Computed values

r²SCAN run on Ti (P63/mmc), Ar migration by the interstitial mechanism, at the highest saddle for diffusion within the (001) plane, Ar next to 6 Ti, host Ti displaced off the lattice sites finished: d_min(Ar-Ti) = 2.27 angstrom, distance from Ar to the nearest ideal Ti lattice site (vacant) = 1.43 angstrom, jump length λ of the argon atom = 2.94 angstrom